{"compound": "F_O in a-InGaZnO4", "system": "O site originally coordinated by Ga (1.83 Å) and three In (2.11, 2.18 and 2.27 Å)", "method": "DD-PBE0", "remark": "a learned potential made the glass; not checked against measurements; one site in one model; includes a lasting rearrangement of the glass", "E_c − ε(-/+) [eV]": -0.46}
{"compound": "a-HfO2 with a surface OH coverage of 6.7 per nm²", "system": "inhibitor layer of ethanol (bound by EtOH + OH* → C2H5O* + H2O), 1.19 nm² surface unit cell", "method": "ωB97M-V//r²SCAN+rVV10", "remark": "r2SCAN+rVV10 missed its lab check on layers' densities and losses; one patch of a glass that a learned potential made", "maximum coverage before sites run out or added molecules gain over 0.7 eV less than the first [molecules per nm²]": 5.9}
{"compound": "amorphous Ga2O3", "system": "108 O atoms, defect-free, quenched sample 2", "method": "LAK on r²SCAN geometries", "remark": "such values missed their lab check; a learned potential made the glass", "overall mean magnitude of the ¹⁷O NMR quadrupolar coupling C_Q [MHz]": 4.68, "mean absolute ¹⁷O quadrupolar coupling constant C_Q over the 3 sites coordinated by 2 metal atoms [MHz]": 5.09, "mean absolute ¹⁷O quadrupolar coupling constant C_Q over the 93 sites coordinated by 3 metal atoms [MHz]": 4.96, "mean absolute ¹⁷O quadrupolar coupling constant C_Q over the 12 sites coordinated by 4 metal atoms [MHz]": 2.38}
{"compound": "amorphous gallium zinc oxide with an atomic Ga:Zn ratio of 2:1", "system": "O atom (bonded to 3 Ga; 2.91 Å from the defect) at an O vacancy holding one H (charge -1; as H on metal; the missing O was bonded to 2 Ga and 2 Zn; nearest metals Ga at 1.1 Å, Ga at 1.7 Å, Zn at 2.5 Å, Ga at 3.2 Å and Zn at 3.4 Å)", "method": "HSE06 on r²SCAN geometries", "remark": "such values missed their lab check; a learned potential made the glass; metals trap two of the electrons, and in HSE06 such forms are almost never as stable as charge +1; includes a lasting rearrangement of the glass", "¹⁷O NMR quadrupolar coupling parameter C_Q [MHz]": 4.93}
{"compound": "reaction of adsorbed MoF6 with adsorbed SiH3 to form adsorbed MoF5 and SiH3F on Mo(110)", "method": "rev-vdW-DF2", "remark": "this method missed its lab check; an adsorbed state has a lower form, perhaps behind a barrier; only an estimate, as no saddle converged", "energy barrier measured from the isolated adsorbed reactants [eV]": 1.29}
{"compound": "the aqueous equilibrium [Ni(NH2OH)(H2O)5]²⁺ + NH2OH ⇌ [Ni(NH2OH)2(H2O)4]²⁺ + H2O", "system": "ligand, in any protonation state: hydroxylamine", "method": "PBE0-D3(BJ)/SMD//B3LYP-D4 with 12 explicit outer waters", "remark": "the same calculation in ωB97M-V/SMD missed its lab check; the method's mean absolute error on like measurements is 2.2 log units", "log K for binding at 25 °C": 3.1}
{"compound": "polar orthorhombic (Pca21) ZrO2 with Gd on 12.5% of the cation sites, Si on 6.25% of the cation sites and compensating vacancies on 3.12% of the O sites", "system": "stress-free, one quasi-random Zr26Gd4Si2O62 cell", "method": "r²SCAN", "remark": "the polar phase is strongly distorted", "one third of the trace of the static dielectric tensor at fixed strain": 30.8, "low-frequency dielectric constant along [100], the long axis, at constant strain": 23.3, "ε_b at fixed strain (static)": 28.7, "ε_33^S (static, polar axis c)": 40.5}
{"compound": "HNEtMe adsorbed on α-cristobalite SiO2(101) with 4.9 single silanols per nm²", "system": "coverage 0.61 per nm², reacted: C3H10N (with H from the surface, unbound)", "method": "r²SCAN+rVV10", "remark": "this method missed its lab check; other products may be lower", "reaction energy for chemisorption from the gas, with reaction at the surface (negative = exothermic) [eV]": -1.02}
{"compound": "tetragonal ZnP2", "method": "rev-vdW-DF2", "remark": "not checked against measurements", "free energy of formation from the elements (solid Zn + black phosphorus) at 200 °C, harmonic approximation [eV/atom]": -0.227, "free energy of formation from the elements (solid Zn + black phosphorus) at 300 °C, harmonic approximation [eV/atom]": -0.222, "free energy of formation from the elements (solid Zn + black phosphorus) at 400 °C, harmonic approximation [eV/atom]": -0.217}
{"compound": "4H-SiC", "system": "vacant silicon site next to a vacant carbon site, at the h site of C and the k site of Si, spin moment 0 μB in charge state -2 and 1 μB in charge state -3", "method": "DD-r²SCAN", "ε(3-/2-) − E_v [eV]": 3.16, "E_c − ε(3-/2-) [eV]": 0.34}
{"compound": "gaseous NiPr", "system": "name: isopropylnitrene", "method": "binary-encounter-Bethe (BEB) theory on Hartree-Fock orbitals with an ωB97M-V threshold", "remark": "not checked against measurements", "electron energy at which the ionization cross section peaks [eV]": 79}
{"compound": "WO2Cl2 adsorbed on W(110)", "method": "optB88-vdW//rev-vdW-DF2", "remark": "the same calculation in rev-vdW-DF2 missed its lab check on binding energies; a pose with a barely broken bond is lower; some starts fell apart, so it may be short-lived", "harmonic-oscillator adsorption free energy at 10 Pa, 200 °C [eV]": -2.67, "harmonic-oscillator adsorption free energy at 10 Pa, 300 °C [eV]": -2.39, "harmonic-oscillator adsorption free energy at 10 Pa, 400 °C [eV]": -2.11}
{"compound": "cleavage of iodine from surface-bound SiI3CH2CHCH2, with SiI2CH2CHCH2 and I both staying adsorbed, on NiSi2(111) terminated by silicon", "method": "rev-vdW-DF2", "stretched Si-I bond length in the TS geometry (bond breaking) [Å]": 2.97, "magnitude of the imaginary frequency at the transition state in the rigid-slab approximation [1/cm]": 42, "q_Bader(ads) at the TS [e]": -1.44, "ZPE correction to the forward barrier [eV]": -0.03}
{"compound": "formation of CH3COOH and SiF3(OH) from CH3C(O)OOH and SiHF3 in aqueous solution", "system": "1 molar in pure water, molecules treated as undissociated, explicit solvent omitted", "method": "r²SCAN-D4/SMD//B3LYP-D4", "remark": "checked against only a few measurements", "Gibbs free energy change for the reaction at 25 °C [kJ mol⁻¹]": -436.2}
{"compound": "CH3CCHCCH3* → CH3CCHCCH2* + H* on Al-terminated θ-CuAl2(001) with 10.9 O/nm² preadsorbed", "system": "1.46 nm² surface supercell", "method": "optB88-vdW//rev-vdW-DF2", "remark": "the same calculation in rev-vdW-DF2 missed its lab check on clean surfaces' barriers; the surface itself rearranges; the layer has a lower arrangement that the search missed; the barrier may be too high, as the path starts above the reactants' lowest state; the layer rearranges into a higher form than its reference, and a lower one may exist; may include a further rebuilding of the surface", "intrinsic activation energy of the surface step, from the adsorbed reactant [eV]": 1.82}
{"compound": "H/Si(100)-(2×1) at one H per dimer atom", "system": "reaction Si-H* + MoCl5 → Si-Cl* + MoHCl4, 1.18 nm² surface unit cell", "method": "r²SCAN+rVV10", "Si–Cl separation at the saddle point for the bond that forms [Å]": 2.50, "Mo–H separation at the saddle point for the bond that forms [Å]": 1.89, "d_TS(Si–H) of the bond cleaved in the reaction [Å]": 1.65, "TS imaginary frequency (lower bound) [1/cm]": 73}
{"compound": "an O vacancy holding one H in amorphous In-Ga-Zn oxide (In:Ga:Zn = 3:1:2)", "system": "charge -1, with H bonded to In at 1.81 Å, In at 2.16 Å, and 2.49 Å from the nearest O", "method": "r²SCAN", "remark": "a learned potential made the glass; this method's wavenumbers just missed their lab check", "highest hydrogen mode frequency, harmonic [1/cm]": 1455, "Bader charge of H [e]": -0.45}
{"compound": "cleavage of iodine from surface-bound SiFI, with SiF and I both staying adsorbed, on Mo3Si(110) terminated by silicon", "method": "r²SCAN+rVV10//rev-vdW-DF2", "remark": "the same calculation in rev-vdW-DF2 missed its lab check", "intrinsic activation energy of the surface step, from the adsorbed reactant [eV]": 0.22}
{"compound": "Ru", "space_group": "P63/mmc, no. 194", "system": "hop of a single Re impurity into an adjacent Ru vacancy, d = 2.64 Å, Δ(x, y, z) = (0.33, 0.67, 0.5) in fractional coordinates", "method": "LAK + a wind-force scattering model", "remark": "the same calculation in r2SCAN missed its lab check; its sign is often wrong in transition metals", "electron-wind parameter K = ρZ_wind for I ∥ jump vector, counted negative when the wind drives the atom along the electron flow [μΩ cm]": 203}
{"compound": "gas-phase reaction Al(N(CH3)2)2(MeCp) → AlH(N(CH3)2)2 + cyclo[C(CH2)CHCHCHCH]", "method": "CCSD(T)//PBE0-D3(BJ)", "remark": "the same calculation in ωB97M-V missed its lab check on main-group barriers; a bond opens before this saddle, over an unknown barrier", "activation enthalpy ΔH‡ at 298 K, one step [kJ mol⁻¹]": 205.2}
{"compound": "an isolated pair of neutral Ni and Ge atoms", "system": "lowest electronic state found, relative to the separate atoms", "method": "scalar-relativistic ωB97M-V", "remark": "not checked against measurements", "V(r = 2 Å) [eV]": -1.734}
{"compound": "C", "space_group": "Fd-3m, no. 227", "system": "[100] tensile test at a constant confining pressure of 8 GPa, other stresses relaxed, stress and strain measured from the hydrostatically compressed state", "method": "RPBE", "true stress at 15% tensile strain [GPa]": 132.8, "true stress at 17.5% tensile strain [GPa]": 149.1, "true stress at 20% tensile strain [GPa]": 163.3, "true stress at 22.5% tensile strain [GPa]": 175.9, "true stress at 25% tensile strain [GPa]": 186.6, "true stress at 27.5% tensile strain [GPa]": 195.6}
{"compound": "oxygen vacancy in amorphous In–Ga–O (In:Ga = 1:5)", "system": "180-atom cell, configuration 3, Fermi energy at the conduction band edge, ½O2 reference", "method": "HISS", "remark": "a learned potential made the glass; not checked against measurements", "formation energy at the most stable site in charge state +2 [eV]": 3.44, "formation energy at the most stable site in charge state 0 [eV]": 3.11}
{"compound": "LaCu2", "space_group": "P6/mmm", "system": "(11-20) top surface, current along [0001], single crystal with fully diffuse surfaces", "method": "r²SCAN + a Boltzmann size-effect model", "remark": "not checked against measurements; its bulk resistivity comes from a calculation that missed its lab check", "square-wire resistivity at 295 K and 5 nm linewidth [μΩ cm]": 48.5, "square-wire resistivity at 295 K and 10 nm linewidth [μΩ cm]": 38.1, "square-wire resistivity at 295 K and 20 nm linewidth [μΩ cm]": 32.5}
{"compound": "TiN(111), with a full layer of O in the places of the next N, and H on one O in three", "system": "reaction O-H* + Ru(EtCp)2 → O-Ru(EtCp)* + EtCpH (Ru(EtCp)2 = bis(ethylcyclopentadienyl)ruthenium), 0.93 nm² cell, gas at 10 Pa", "method": "transition-state theory on optB88-vdW//r²SCAN+rVV10", "remark": "r2SCAN+rVV10 missed its lab check on sticking probabilities; a higher saddle may lie on the way; crowded by its periodic images; the path was followed in a higher electronic state; the saddle covers only part of the step", "log10 of the net rate per site in s⁻¹ at 150 °C, ignoring competing reactions": -10.4, "log10 of the net rate per site in s⁻¹ at 250 °C, ignoring competing reactions": -6.8, "log10 of the net rate per site in s⁻¹ at 350 °C, ignoring competing reactions": -5.7, "log10 of the net rate per site in s⁻¹ at 450 °C, ignoring competing reactions": -5.0}
{"compound": "rhombohedral NbLiO3", "space_group": "R3c, no. 161", "system": "indium substitutional on niobium, each chemical potential set to the energy per atom of the pure element", "method": "r²SCAN with HSE06 band edges", "remark": "not checked against measurements", "formation energy for E_F in the middle of the band gap [eV]": 6.14, "equilibrium charge state for a mid-gap Fermi level [e]": -2}
{"compound": "one chromium atom on an unsupported hexagonal BN monolayer with a 21.8° tilt boundary of five- and seven-membered rings, with N-N bonds", "method": "RPBE on r²SCAN+rVV10 geometries", "remark": "not checked against measurements", "activation energy for penetration of the sheet from its lowest-energy site [eV]": 2.96}
{"compound": "F⁻-mediated splitting of NbO(OH)2-ONbO(OH)2 (Nb2O5 model cluster) at its Nb–O bond under aqueous conditions", "system": "3 additional explicit water molecules, 1 M etchant, pathway in which the metal first binds the incoming group", "method": "PBE0-D3(BJ)/SMD//B3LYP-D4", "remark": "this method missed its lab check; the change with temperature is unreliable; the metal has fewer neighbors than in many solids, so may react far more easily than its film; the metal may hold too few waters; ωB97M-V's barriers on metals are below measured ones; forms with a further bridge, which can be much lower, were left out", "log10 of the pseudo-first-order Eyring rate constant per bond in s⁻¹ at 80 °C and 1 mol/L etchant": 6.4}
{"compound": "gas-phase reaction Sr(iPr-fmd)2 → Sr(iPr-fmd) + iPr-fmd", "system": "iPr-fmd: N,N'-diisopropylformamidinato", "method": "ωB97M(2)//PBE0-D3(BJ)", "remark": "not checked against measurements", "BDE at 298 K [kJ mol⁻¹]": 417.0}
{"compound": "Ru2Al3", "space_group": "I4/mmm", "system": "Cu on Ru's site", "method": "r²SCAN + defect scattering theory", "remark": "not checked against measurements", "isotropic average of the dilute-limit defect resistivity per at.% [μΩ cm per at.%]": 17.6, "specific residual resistivity along the a axis (dilute limit) [μΩ cm per at.%]": 10.3, "c-axis residual resistivity per atomic percent in the dilute limit [μΩ cm per at.%]": 32.2}
{"compound": "wurtzite AlN:Ge with 6.25% cation-site substitution and 2.08% of cation sites vacant for charge compensation", "system": "zero stress, single Al44Ge3N48 SQS, lowest-energy unconstrained switching path found, 48 f.u. reversed", "method": "r²SCAN+rVV10", "remark": "not checked against measurements", "polarization reversal barrier [meV per formula unit]": 81.1}
{"compound": "amorphous Si4O5N2", "system": "one NO molecule, at one cell's bottleneck, in a ring of 7 Si, 2 N and 5 O atoms, centred 1.81 Å from the nearest atom of the undisturbed glass, closest contact N to O 2.17 Å, at the transition state", "method": "r²SCAN+rVV10", "remark": "a learned potential made the glass; the search can miss sites where the gas takes an electron or reacts", "atoms-in-molecules (AIM) net molecular charge [e]": -0.08, "ratio of the molecule's spin magnetic moment to its gas-phase value": 0.94, "internuclear distance of the molecule's bond [Å]": 1.172, "maximum atomic displacement of the glass [Å]": 0.53, "glass strain energy [eV]": 0.92}